Simulation summary

* Ir2Si3 [Pnma]: r2SCAN meta-GGA density 10.76 g/cm³, energy above competing phases 47 meV/atom, cohesive energy 6.29 eV/atom, states at Fermi level 0.12 per eV per atom
* Ga2RuOS2 [P1]: r²SCAN+rVV10 calculated band gap 0.00 eV
* Mn2AuGa [I4/mmm]: r2SCAN meta-GGA formation energy -0.25 eV/atom
* Mo3Al4B2 [C2/m]: r2SCAN meta-GGA calculated band gap 0.00 eV
* CoPd5Si3 [Amm2]: r2SCAN meta-GGA volume 13.8 Å³/atom
* Sr3La3Al3Ti2ReO18 [P-1]: HSE06 hybrid DFT (remark: the magnetic order is undecided) largest atomic moment 1.31 μB, magnetisation 0.00 T, lead of parallel spins over the best other order -66 meV per magnetic atom
* InAlO3 [C2/m]: r2SCAN meta-GGA density 5.35 g/cm³, cohesive energy 5.45 eV/atom
* Ba2SmMgN3 [P-6m2]: r2SCAN meta-GGA volume 19.8 Å³/atom
* LiHgIn3Bi4 [P-43m], (210) face: r²SCAN+rVV10 surface energy 0.47 J/m2
* La2ZnRhSe6 [P-1], nonmagnetic calculation: r²SCAN+rVV10 formation energy -1.43 eV/atom
* NaBe2BC2 [Pnma]: r2SCAN meta-GGA density 2.02 g/cm³, energy above competing phases 146 meV/atom, cohesive energy 5.08 eV/atom
* CuSc2S4 [Fd-3m]: r2SCAN meta-GGA bulk modulus 82 GPa
* Ag2Ir2O5 [P1]: r2SCAN meta-GGA density 10.33 g/cm³, energy above competing phases 24 meV/atom, cohesive energy 4.46 eV/atom, states at Fermi level 0.42 per eV per atom
* Ti2Ga2N [P-3m1]: r2SCAN meta-GGA density 5.92 g/cm³, energy above competing phases 50 meV/atom, cohesive energy 5.00 eV/atom, states at Fermi level 0.40 per eV per atom
* La2Fe3CoGe4 [C222]: r2SCAN meta-GGA (remark: the magnetic order is undecided) magnetic moment 0.00 μB/atom
* MnIr2O5 [Pmn21]: r²SCAN+U volume 10.7 Å³/atom